DFT results

HSE06 on r2SCAN+rVV10 geometries run on tetragonal P42/nmc ZrO2 with Pr substituting 18.8% of the cation sites and charge-compensating vacancies on 4.69% of the O sites, 0 GPa, Zr26Pr6O61 quasirandom supercell, single configuration (remark: the same calculation in r2SCAN+rVV10 missed its lab check; the tetragonal cell is distorted, and is tetragonal only on average; nearer to cubic than to tetragonal) finished: energy relative to the monoclinic phase = -71.5 meV per formula unit
DFT-PBEsol run on antipolar Pbca-ZrO2 with 6.25% of the host cations replaced by silicon and 6.25% by titanium, 0 GPa, Zr28Si2Ti2O64 quasirandom supercell, single configuration (remark: not checked against measurements; the monoclinic phase is strongly distorted) finished: energy relative to the monoclinic phase = 72.4 meV per formula unit